Cu(hfac)(cod) adsorbed on Al-terminated θ-CuAl2(001) precovered with 3.8 C2H5 per nm² (1.83 nm² cell, cod: 1,5-cyclooctadiene, hfac: hexafluoroacetylacetonate) was studied in rev-vdW-DF2 (remark: the layer rearranges into a higher form than its reference, and a lower one may exist; an adsorbed state may be short-lived; it may split as it lands), where its d(Cu_ads–Al_surf), shortest equals 2.44 Å, its d(O_ads–Al_surf), shortest equals 1.81 Å, its d(C_ads–Al_surf), shortest equals 2.22 Å, its length of the longest Cu-C bond within the adsorbed species equals 2.17 Å, its longest carbon-carbon bond length in the adsorbate equals 1.55 Å and its length of the longest O-C bond within the adsorbed species equals 1.44 Å.